Relaxed structures from a DFT study of Ga on As's site next to a vacancy of As in GaAs (F-43m)

They can include metastable forms and reference structures, such as a clean host or a free molecule. Learned potentials proposed many of the starting structures, and made any amorphous part.

A periodic cell (As126Ga129, charge +1), relaxed in r2SCAN:
255
Lattice="-11.3357 11.3357 11.3357 11.3357 -11.3357 11.3357 11.3357 11.3357 -11.3357" pbc="T T T"
Ga 8.518 11.328 -8.506
As 9.938 9.903 -7.092
As 7.095 12.749 -7.092
Ga 5.664 5.675 -5.663
Ga 11.346 5.667 -5.667
Ga 8.508 8.5 -5.675
Ga 5.678 11.332 -5.679
As 7.077 4.253 -4.25
As 9.923 7.084 -4.256
As 7.093 9.917 -4.259
As 12.759 4.258 -4.242
As 4.247 7.093 -4.247
Ga 2.867 11.31 -2.858
Ga 8.535 11.334 -2.874
Ga 5.702 14.147 -2.866
Ga 5.66 2.835 -2.832
Ga 11.334 2.836 -2.837
Ga 17.039 2.865 -2.828
Ga 8.506 5.663 -2.843
Ga 14.172 5.679 -2.829
Ga 5.664 8.52 -2.832
Ga 11.344 8.497 -2.841
Ga 2.837 17.001 -2.83
As 7.154 12.767 -1.472
As 7.07 1.418 -1.41
As 12.747 1.422 -1.412
As 18.425 1.423 -1.417
As 9.917 4.25 -1.418
As 4.24 4.254 -1.422
As 15.587 4.254 -1.42
As 1.426 7.108 -1.407
As 7.075 7.077 -1.431
As 12.753 7.087 -1.412
As 9.923 9.916 -1.426
As 4.283 9.958 -1.397
As 4.313 15.571 -1.4
As 1.422 18.414 -1.411
Ga 2.634 14.324 -0.199
Ga 5.656 0 0.003
Ga 17.015 0.002 0.001
Ga 2.797 2.834 -0.036
Ga 8.497 2.831 -0.005
Ga 14.179 2.834 -0.002
Ga 5.659 5.667 -0.003
Ga 11.342 5.658 -0.007
Ga 2.839 8.548 0.006
Ga 8.516 8.47 -0.031
Ga -0.024 11.31 0.034
Ga 5.648 11.514 -0.036
Ga 0.003 17.001 0.004
Ga 5.706 16.95 0.113
As 7.025 9.901 1.349
As 7.079 -1.415 1.416
As 12.759 -1.407 1.416
As -1.412 1.416 1.41
As 4.226 1.424 1.393
As 9.916 1.419 1.414
As 15.596 1.419 1.415
As 7.077 4.248 1.41
As 12.756 4.247 1.415
As 1.411 4.254 1.406
As -1.413 7.093 1.414
As 4.243 7.093 1.409
As 9.921 7.072 1.414
As -1.412 18.42 1.417
As 1.437 9.958 1.45
As 1.433 15.571 1.479
As 7.098 15.504 1.554
Ga 4.82 12.57 1.986
Ga 8.713 11.091 2.567
Ga 11.345 -2.819 2.836
Ga 17.004 -2.833 2.832
Ga 2.837 0 2.823
Ga 8.5 0 2.83
Ga 14.178 0.005 2.831
Ga 0.001 2.836 2.827
Ga 5.652 2.831 2.819
Ga 11.338 2.83 2.829
Ga 17.015 2.835 2.829
Ga -2.83 5.676 2.83
Ga 2.83 5.667 2.825
Ga 8.504 5.651 2.824
Ga 14.175 5.664 2.827
Ga 0.001 8.52 2.831
Ga 5.671 8.477 2.838
Ga 11.353 8.479 2.818
Ga -2.846 11.332 2.845
Ga 2.798 11.514 2.815
Ga 0.03 19.815 2.833
Ga 5.688 -2.835 2.854
Ga -0.033 14.147 2.869
Ga 2.946 16.95 2.872
Ga 6.278 13.942 3.444
As 12.747 -4.249 4.249
As 4.249 -1.415 4.246
As 15.588 -1.417 4.247
As 1.423 1.418 4.237
As 7.074 1.417 4.241
As 12.754 1.417 4.247
As 4.243 4.248 4.244
As -1.417 4.253 4.243
As 15.591 4.251 4.247
As 1.402 7.077 4.241
As 7.078 7.06 4.244
As 4.182 9.901 4.193
As 1.457 18.379 4.243
As 18.418 -4.248 4.25
As 9.916 -1.412 4.25
As 9.92 4.245 4.251
As 12.757 7.077 4.257
As -1.426 9.917 4.259
As 9.927 9.904 4.274
As -4.259 12.749 4.262
As 1.362 12.767 4.32
As 4.388 15.504 4.265
As -1.429 15.599 4.257
Ga 8.17 14.192 5.336
Ga 0.012 0.001 5.65
Ga 2.837 14.212 5.644
Ga 11.326 -5.663 5.671
Ga 5.64 -5.641 5.708
Ga 2.832 -2.83 5.663
Ga 8.496 -2.833 5.663
Ga 14.169 -2.836 5.663
Ga 5.663 0 5.666
Ga 11.338 -0.001 5.662
Ga -2.831 2.836 5.66
Ga 2.828 2.831 5.664
Ga 8.492 2.831 5.659
Ga 14.174 2.832 5.657
Ga -0.01 5.663 5.672
Ga 5.657 5.651 5.671
Ga 11.334 5.662 5.668
Ga -2.842 8.5 5.675
Ga 2.802 8.47 5.683
Ga 8.485 8.464 5.652
Ga 14.157 8.512 5.675
Ga -5.673 11.328 5.685
Ga -0.041 11.334 5.702
Ga -2.842 14.172 5.672
Ga 5.4 11.091 5.88
As 9.744 12.83 6.911
As 7.087 -7.064 7.068
As 12.74 -7.078 7.082
As 4.238 -4.218 7.104
As 9.919 -4.239 7.086
As 1.415 -1.414 7.077
As 7.083 -1.412 7.083
As 12.752 -1.418 7.079
As -1.395 1.422 7.059
As 4.247 1.419 7.083
As 9.91 1.41 7.077
As 15.593 1.416 7.07
As 1.415 4.25 7.084
As 7.084 4.245 7.087
As 12.76 4.244 7.088
As -4.245 4.264 7.074
As -7.085 7.084 7.09
As -1.422 7.084 7.09
As 4.247 7.072 7.088
As 9.919 7.083 7.086
As -4.259 9.903 7.104
As 1.407 9.916 7.09
As 7.108 9.904 7.094
As 12.726 9.936 7.077
As -7.092 12.752 7.09
As -1.443 12.758 7.107
As 4.231 12.793 7.107
Ga 8.505 -5.663 8.493
Ga 14.16 -5.659 8.505
Ga 5.669 -2.819 8.512
Ga 11.338 -2.83 8.504
Ga 2.835 -0.004 8.497
Ga 8.495 -0.001 8.505
Ga -0.004 2.836 8.501
Ga 5.662 2.83 8.505
Ga 11.316 2.839 8.483
Ga -2.833 5.667 8.513
Ga 2.826 5.658 8.509
Ga 8.501 5.662 8.501
Ga -5.669 8.48 8.533
Ga -0.007 8.497 8.511
Ga 5.651 8.479 8.52
Ga 11.335 8.507 8.501
Ga -2.853 11.337 8.515
Ga 2.815 11.322 8.522
Ga 8.516 11.391 8.47
As 9.915 -7.078 9.907
As 7.083 -4.249 9.914
As 4.249 -1.407 9.926
As 9.912 -1.418 9.919
As 1.421 1.422 9.914
As 7.08 1.417 9.921
As 12.728 1.357 9.894
As 4.248 4.247 9.923
As 9.921 4.244 9.927
As -1.409 4.258 9.925
As 1.421 7.087 9.919
As 7.091 7.077 9.924
As -7.095 9.916 9.92
As -1.425 9.921 9.917
As 4.255 9.919 9.926
As 9.91 9.936 9.893
As -4.259 7.044 9.96
Ga 8.509 -8.494 11.334
Ga 5.671 -5.666 11.332
Ga 11.338 -5.659 11.326
Ga 2.839 -2.835 11.335
Ga 8.496 -2.836 11.336
Ga 0.019 -0.014 11.318
Ga 5.664 0.005 11.345
Ga 2.831 2.834 11.345
Ga 8.49 2.832 11.34
Ga -2.858 2.876 11.34
Ga 0.004 5.679 11.338
Ga 5.66 5.664 11.341
Ga -8.494 8.494 11.344
Ga -2.839 8.505 11.334
Ga 2.832 8.5 11.341
Ga 8.509 8.512 11.323
Ga -0.005 11.332 11.337
As -1.396 1.457 12.734
As -1.398 7.117 12.74
As -9.918 9.916 12.743
As 7.09 -7.079 12.75
As 4.253 -4.251 12.752
As 1.423 -1.417 12.757
As 7.081 -1.416 12.754
As 4.248 1.419 12.763
As 9.903 1.416 12.76
As 1.413 4.254 12.754
As 7.08 4.251 12.757
As -7.068 7.082 12.77
As 4.249 7.085 12.755
As 7.092 9.915 12.752
Ga -2.795 5.695 14.142
Ga 5.666 -2.833 14.171
Ga 2.834 0.002 14.181
Ga 5.663 2.835 14.182
Ga 0.005 2.865 14.206
Ga 2.83 5.67 14.174
Ga 8.494 5.673 14.169
As 7.084 -4.247 15.584
As 4.249 -1.42 15.595
As 1.417 1.423 15.592
As -1.434 4.272 15.589
As 4.248 4.256 15.593
As -4.244 7.072 15.594
Ga 5.667 -5.663 16.996
Ga -0.033 0.055 17.018
Ga 2.831 2.842 17.012
Ga -0.095 2.834 19.743
Ga 2.818 0.003 19.838
As 1.359 1.43 21.197
Ga 0 0.003 22.656

A periodic cell (As126Ga129, charge +1), relaxed in HSE06:
255
Lattice="-11.3671 11.3671 11.3671 11.3671 -11.3671 11.3671 11.3671 11.3671 -11.3671" pbc="T T T"
Ga 8.542 11.36 -8.53
As 9.965 9.931 -7.112
As 7.116 12.784 -7.112
Ga 5.679 5.691 -5.679
Ga 11.378 5.683 -5.682
Ga 8.532 8.523 -5.69
Ga 5.695 11.362 -5.696
As 7.096 4.263 -4.263
As 12.794 4.269 -4.253
As 4.259 7.112 -4.258
As 9.951 7.103 -4.267
As 7.112 9.944 -4.271
Ga 8.529 5.678 -2.852
Ga 2.878 11.341 -2.867
Ga 8.559 11.365 -2.882
Ga 5.717 14.185 -2.876
Ga 5.676 2.843 -2.84
Ga 11.366 2.843 -2.845
Ga 17.087 2.873 -2.835
Ga 14.211 5.695 -2.837
Ga 5.68 8.543 -2.84
Ga 11.375 8.52 -2.848
Ga 2.845 17.054 -2.844
As 7.174 12.803 -1.476
As 7.09 1.421 -1.415
As 12.782 1.426 -1.415
As 18.476 1.427 -1.42
As 4.251 4.265 -1.426
As 9.945 4.261 -1.423
As 15.63 4.266 -1.424
As 1.431 7.127 -1.411
As 7.095 7.094 -1.436
As 12.788 7.106 -1.416
As 9.951 9.943 -1.43
As 4.295 9.984 -1.401
As 4.326 15.622 -1.411
As 1.424 18.467 -1.417
Ga 2.601 14.405 -0.24
Ga 5.672 0 0.003
Ga 11.361 -0.004 0.002
Ga 17.061 0.002 0.001
Ga 2.804 2.841 -0.037
Ga 8.521 2.839 -0.005
Ga 14.218 2.841 -0.002
Ga 5.674 5.682 -0.003
Ga 11.375 5.672 -0.007
Ga 8.542 8.488 -0.032
Ga 2.847 8.571 0.006
Ga -0.026 11.34 0.037
Ga 5.667 11.541 -0.038
Ga -0.002 17.054 0.004
Ga 5.723 17 0.115
As 7.099 -1.419 1.42
As 12.796 -1.411 1.42
As 4.238 1.427 1.396
As 9.943 1.423 1.418
As 15.639 1.423 1.418
As 1.415 4.265 1.41
As 7.097 4.259 1.414
As 12.792 4.257 1.419
As -1.417 7.112 1.418
As 4.255 7.113 1.414
As 9.95 7.089 1.418
As 7.047 9.92 1.35
As -1.419 18.474 1.421
As 1.44 9.984 1.455
As 1.43 15.622 1.484
As 7.12 15.55 1.559
Ga 4.862 12.587 2.018
Ga 8.752 11.104 2.559
Ga 11.377 -2.825 2.844
Ga 17.051 -2.841 2.84
Ga 2.844 0 2.83
Ga 8.523 0 2.838
Ga 14.218 0.005 2.839
Ga 0.001 2.843 2.835
Ga 5.668 2.838 2.826
Ga 11.37 2.837 2.836
Ga 17.063 2.842 2.837
Ga -2.838 5.691 2.838
Ga 2.838 5.682 2.833
Ga 8.529 5.664 2.831
Ga 14.215 5.679 2.834
Ga 0.001 8.543 2.839
Ga 5.689 8.497 2.849
Ga 11.387 8.499 2.826
Ga 2.806 11.541 2.826
Ga 0.03 19.871 2.841
Ga 5.704 -2.842 2.863
Ga -2.855 11.362 2.854
Ga -0.035 14.185 2.876
Ga 2.956 17 2.881
Ga 6.31 14 3.47
As 1.427 1.421 4.248
As 4.19 9.919 4.208
As 12.785 -4.258 4.261
As 18.469 -4.26 4.263
As 4.261 -1.419 4.258
As 9.944 -1.416 4.262
As 15.632 -1.42 4.259
As 7.092 1.42 4.251
As 12.79 1.421 4.258
As -1.422 4.263 4.255
As 4.255 4.259 4.256
As 9.948 4.255 4.262
As 15.635 4.262 4.258
As 1.404 7.094 4.254
As 7.098 7.075 4.257
As 12.794 7.095 4.269
As -1.43 9.944 4.271
As 9.957 9.927 4.287
As -4.271 12.784 4.275
As 1.365 12.803 4.332
As -1.432 15.642 4.269
As 4.4 15.55 4.279
As 1.461 18.431 4.255
Ga 8.204 14.25 5.363
Ga 5.654 -5.653 5.725
Ga 11.361 -5.675 5.687
Ga 2.839 -2.838 5.679
Ga 8.52 -2.84 5.679
Ga 14.21 -2.843 5.679
Ga 0.012 0.001 5.666
Ga 5.679 0 5.682
Ga 11.37 -0.001 5.677
Ga -2.839 2.844 5.676
Ga 2.836 2.839 5.68
Ga 8.514 2.838 5.673
Ga 14.212 2.841 5.672
Ga -0.011 5.677 5.688
Ga 5.672 5.664 5.688
Ga 11.365 5.678 5.683
Ga -2.849 8.523 5.691
Ga 2.809 8.487 5.702
Ga 8.507 8.484 5.666
Ga -5.689 11.36 5.701
Ga -0.04 11.364 5.718
Ga -2.85 14.211 5.687
Ga 2.845 14.252 5.659
Ga 5.399 11.102 5.913
As 9.771 12.868 6.93
As 7.104 -7.077 7.093
As 12.776 -7.098 7.102
As 4.249 -4.228 7.126
As 9.947 -4.249 7.106
As 1.418 -1.418 7.098
As 7.103 -1.416 7.103
As 12.788 -1.422 7.099
As -1.4 1.426 7.079
As 4.259 1.423 7.102
As 9.935 1.413 7.094
As 15.637 1.42 7.087
As -4.257 4.275 7.094
As 1.419 4.261 7.104
As 7.103 4.255 7.107
As 12.795 4.257 7.107
As -7.105 7.107 7.107
As -1.426 7.103 7.11
As 4.259 7.089 7.11
As 9.947 7.102 7.105
As -4.271 9.931 7.124
As 1.411 9.942 7.11
As 7.129 9.926 7.117
As 12.76 9.965 7.095
As -1.446 12.793 7.126
As 4.241 12.829 7.129
Ga 8.529 -5.675 8.52
Ga 14.199 -5.675 8.528
Ga 5.685 -2.825 8.536
Ga 11.37 -2.838 8.529
Ga 2.843 -0.004 8.52
Ga 8.518 -0.001 8.529
Ga -0.004 2.843 8.525
Ga 5.677 2.837 8.529
Ga 11.342 2.846 8.501
Ga -2.841 5.682 8.537
Ga 2.834 5.672 8.534
Ga 8.524 5.678 8.524
Ga -0.007 8.52 8.534
Ga 5.667 8.499 8.546
Ga 11.365 8.532 8.524
Ga -2.86 11.368 8.538
Ga 2.821 11.354 8.547
Ga 8.538 11.425 8.493
Ga -5.685 8.504 8.556
As 9.943 -7.098 9.934
As 7.102 -4.258 9.943
As 9.94 -1.422 9.947
As 1.426 1.426 9.941
As 7.1 1.421 9.949
As 12.755 1.358 9.914
As 1.425 7.106 9.947
As -7.115 9.944 9.947
As -1.429 9.949 9.944
As 9.936 9.965 9.919
As 4.261 -1.411 9.955
As -1.412 4.269 9.953
As 4.26 4.257 9.951
As 9.948 4.257 9.954
As -4.271 7.064 9.987
As 7.11 7.095 9.953
As 4.266 9.946 9.952
Ga 0.021 -0.013 11.348
Ga 8.533 -8.517 11.365
Ga 5.687 -5.681 11.364
Ga 11.369 -5.675 11.358
Ga 2.846 -2.843 11.366
Ga 8.52 -2.843 11.369
Ga 5.68 0.005 11.377
Ga 2.839 2.841 11.377
Ga 8.513 2.84 11.371
Ga -2.868 2.884 11.371
Ga 0.004 5.695 11.37
Ga 5.676 5.679 11.374
Ga -8.519 8.518 11.374
Ga -2.847 8.529 11.365
Ga 2.84 8.524 11.372
Ga 8.53 8.537 11.354
As 9.95 -9.947 12.781
As 7.11 -7.099 12.785
As 4.265 -4.263 12.787
As 1.426 -1.421 12.792
As 7.1 -1.42 12.791
As 4.26 1.423 12.798
As 9.929 1.42 12.795
As -1.397 1.462 12.767
As 1.417 4.266 12.789
As 7.099 4.262 12.794
As -7.088 7.104 12.806
As -1.4 7.139 12.775
As 4.261 7.104 12.791
As -9.946 9.944 12.778
As 7.111 9.944 12.787
Ga 5.681 -2.841 14.21
Ga 2.842 0.002 14.22
Ga 5.678 2.842 14.221
Ga 0.006 2.873 14.246
Ga -2.801 5.714 14.18
Ga 2.838 5.686 14.213
Ga 8.517 5.688 14.209
As 7.104 -4.26 15.627
As 4.261 -1.423 15.637
As 1.421 1.427 15.635
As -1.433 4.29 15.63
As 4.259 4.268 15.636
As -4.255 7.092 15.638
Ga 5.683 -5.679 17.043
Ga 2.828 -2.83 17.056
Ga -0.033 0.058 17.064
Ga 2.839 2.85 17.059
As 4.255 1.42 18.477
Ga -0.095 2.842 19.798
Ga 2.825 0.003 19.892
As 1.362 1.435 21.255
Ga -0.001 0.003 22.718

A periodic cell (As126Ga129, charge +1), relaxed in HSE06:
255
Lattice="-11.3671 11.3671 11.3671 11.3671 -11.3671 11.3671 11.3671 11.3671 -11.3671" pbc="T T T"
Ga 11.36 11.371 -11.361
As 9.943 12.788 -9.94
Ga 11.352 8.539 -8.528
As 12.769 7.129 -7.099
As 9.938 9.953 -7.105
Ga 11.358 5.688 -5.69
Ga 8.52 8.527 -5.686
Ga 5.678 11.371 -5.671
Ga 8.518 14.21 -5.683
As 9.942 7.104 -4.266
As 7.103 9.941 -4.266
As 4.259 12.789 -4.251
As 18.418 4.31 -4.236
Ga 8.528 5.67 -2.854
Ga 14.204 5.683 -2.853
Ga 5.673 8.508 -2.864
Ga 11.371 8.519 -2.852
Ga 8.541 11.37 -2.872
Ga 5.685 2.845 -2.841
Ga 17.056 2.82 -2.805
Ga 2.845 5.694 -2.834
Ga 2.844 11.374 -2.808
Ga 5.676 14.224 -2.837
Ga 2.849 17.062 -2.849
As 7.119 12.77 -1.469
As 1.427 1.415 -1.413
As 7.096 1.423 -1.417
As 12.777 1.428 -1.417
As 18.465 1.42 -1.388
As 4.261 4.263 -1.422
As 9.947 4.256 -1.425
As 15.626 4.264 -1.426
As 1.425 7.11 -1.415
As 7.098 7.08 -1.444
As 12.79 7.099 -1.426
As 4.285 9.918 -1.446
As 9.943 9.934 -1.435
As 1.467 12.822 -1.373
As 4.249 15.649 -1.43
Ga 5.676 0.005 -0.003
Ga 11.36 -0.002 0.003
Ga 17.033 -0.013 0.021
Ga 2.846 2.849 0.006
Ga 8.526 2.838 -0.003
Ga 14.214 2.833 0.001
Ga 0.006 5.695 0.005
Ga 5.682 5.681 0.001
Ga 11.387 5.658 -0.01
Ga 8.556 8.456 -0.035
Ga 14.214 8.517 -0.009
Ga 2.841 8.553 0.001
Ga 0.032 11.374 0.004
Ga 5.66 11.407 -0.037
Ga 8.463 14.228 -0.043
Ga -0.009 17.062 0.009
Ga 2.833 19.898 -0.007
Ga 2.954 14.205 0.114
As 7.073 9.867 1.339
As 1.415 -1.417 1.418
As 7.101 -1.412 1.417
As 12.792 -1.412 1.421
As 18.463 -1.421 1.429
As 4.261 1.422 1.421
As 9.945 1.422 1.422
As 15.625 1.419 1.428
As 12.798 4.25 1.421
As 1.418 4.263 1.421
As 7.102 4.255 1.417
As 18.459 4.259 1.426
As 4.256 7.103 1.416
As 9.966 7.068 1.415
As 1.394 9.918 1.445
As 12.789 9.942 1.415
As -1.411 12.789 1.419
As 1.41 15.65 1.409
Ga 4.292 12.637 1.451
Ga 8.809 11.027 2.495
Ga 5.422 14.37 2.582
Ga 5.664 -2.823 2.824
Ga 11.37 -2.822 2.843
Ga 2.837 0.005 2.836
Ga 8.522 0.003 2.842
Ga 19.883 0.005 2.849
Ga -0.001 2.845 2.845
Ga 5.684 2.838 2.844
Ga 11.374 2.831 2.844
Ga 17.045 2.838 2.85
Ga 2.841 5.681 2.842
Ga 8.539 5.652 2.835
Ga 14.218 5.672 2.838
Ga -0.024 8.508 2.833
Ga 11.4 8.48 2.822
Ga -2.831 11.371 2.838
Ga 2.803 11.407 2.82
Ga 0.003 14.224 2.836
Ga 2.797 17.083 2.832
Ga 17.043 -2.844 2.851
Ga 14.206 0.001 2.852
Ga 5.695 8.481 2.855
As 4.179 9.867 4.233
As 18.469 -4.263 4.261
As 7.102 -4.22 4.262
As 12.799 -4.244 4.255
As 4.257 -1.412 4.261
As 9.95 -1.408 4.265
As 15.629 -1.418 4.268
As 1.423 1.423 4.256
As 7.106 1.422 4.266
As 12.791 1.421 4.271
As 18.463 1.421 4.268
As 9.952 4.249 4.267
As -1.431 4.257 4.261
As 4.257 4.255 4.262
As 15.629 4.26 4.269
As 1.396 7.08 4.258
As 7.101 7.059 4.261
As 12.799 7.089 4.271
As -1.426 9.941 4.263
As 9.966 9.914 4.29
As 1.371 12.769 4.279
As -1.426 15.633 4.259
As 4.251 15.694 4.279
Ga 2.797 14.228 5.623
Ga 5.659 -5.611 5.663
Ga 11.399 -5.642 5.698
Ga 2.834 -2.828 5.68
Ga 8.529 -2.815 5.689
Ga 14.212 -2.829 5.697
Ga 0.005 0.003 5.671
Ga 5.682 0.003 5.682
Ga 11.372 0.004 5.695
Ga 2.837 2.838 5.686
Ga 8.533 2.83 5.693
Ga 14.21 2.84 5.695
Ga -0.014 5.67 5.688
Ga 5.675 5.652 5.699
Ga 11.371 5.666 5.689
Ga -2.846 8.527 5.68
Ga 2.805 8.456 5.716
Ga 8.509 8.463 5.669
Ga -0.032 11.37 5.701
Ga -2.843 14.21 5.678
Ga 5.335 11.027 5.969
As 12.793 -7.1 7.104
As 15.628 -4.281 7.086
As 4.255 -4.236 7.12
As 9.947 -4.247 7.107
As 1.418 -1.415 7.103
As 7.105 -1.408 7.11
As 12.794 -1.41 7.116
As -1.41 1.421 7.084
As 4.262 1.422 7.105
As 9.957 1.424 7.117
As 7.107 4.249 7.112
As -4.268 4.266 7.101
As 1.415 4.256 7.107
As 12.79 4.261 7.115
As -1.426 7.104 7.102
As 4.255 7.068 7.126
As 9.948 7.096 7.108
As 1.405 9.934 7.103
As 7.13 9.914 7.126
As 12.786 9.945 7.102
As -4.265 9.953 7.098
As -7.1 12.788 7.103
As -1.443 12.788 7.117
As 4.223 12.828 7.111
As 9.965 12.755 7.125
As -4.266 15.624 7.096
As 1.417 15.632 7.098
Ga 5.683 -2.822 8.53
Ga 11.377 -2.827 8.537
Ga 2.843 -0.002 8.52
Ga 8.535 0.004 8.532
Ga -0.012 2.841 8.52
Ga 5.684 2.831 8.534
Ga -2.85 5.688 8.518
Ga 2.83 5.658 8.547
Ga 8.529 5.666 8.531
Ga -5.688 8.539 8.512
Ga -0.012 8.519 8.531
Ga 11.366 8.523 8.526
Ga 2.803 11.348 8.545
Ga -8.521 11.371 8.52
Ga -2.856 11.37 8.532
Ga -0.007 14.208 8.515
Ga 11.397 -8.506 8.557
Ga 8.538 -5.642 8.559
Ga 11.394 2.824 8.554
Ga 5.662 8.48 8.56
Ga 8.502 11.376 8.571
As 1.423 1.428 9.937
As -1.429 4.265 9.944
As 9.955 4.261 9.95
As -4.259 7.129 9.929
As 12.782 7.107 9.942
As 4.255 9.942 9.949
As 9.942 9.945 9.946
As -7.109 9.95 9.942
As -1.424 9.952 9.945
As 9.944 -7.1 9.952
As 7.095 -4.244 9.959
As 4.261 -1.412 9.952
As 9.956 -1.41 9.954
As 7.111 1.421 9.951
As 4.261 4.25 9.958
As 1.414 7.099 9.95
As 7.111 7.089 9.959
Ga 0.018 -0.019 11.33
Ga -5.695 5.715 11.324
Ga 8.53 -8.515 11.388
Ga 5.683 -5.685 11.368
Ga 8.537 -2.83 11.372
Ga 5.692 0.001 11.366
Ga 2.841 2.833 11.374
Ga 8.535 2.84 11.37
Ga -0.013 5.683 11.364
Ga 5.678 5.672 11.378
Ga -2.848 8.539 11.361
Ga 2.831 8.517 11.374
Ga 8.514 8.531 11.377
As 4.262 -4.264 12.787
As 9.926 -4.281 12.788
As 7.108 -1.418 12.789
As 4.268 1.419 12.785
As -1.416 1.461 12.75
As -4.248 4.327 12.778
As 1.414 4.264 12.786
As 7.109 4.26 12.789
As -7.114 7.112 12.78
As -1.407 7.131 12.782
As 4.26 7.103 12.789
As 9.934 7.117 12.787
Ga 8.514 -5.69 14.211
Ga 5.691 -2.844 14.203
Ga 2.861 -0.013 14.193
Ga 0.035 2.82 14.216
Ga 5.69 2.838 14.204
Ga 2.841 5.682 14.21
Ga 8.523 5.688 14.209
Ga -2.864 5.756 14.186
As 7.101 -4.263 15.629
As 4.269 -1.421 15.623
As 1.452 1.421 15.625
As 7.108 1.421 15.623
As -1.396 4.31 15.578
As 4.266 4.259 15.619
Ga 5.682 -5.679 17.05
Ga 2.85 -2.836 17.041
Ga 0.044 0.009 17.029
Ga 5.689 0.005 17.043
Ga 5.684 5.677 17.041
Ga 2.861 2.852 17.058
Ga -2.538 3.177 17.356
As 4.26 -4.25 18.462
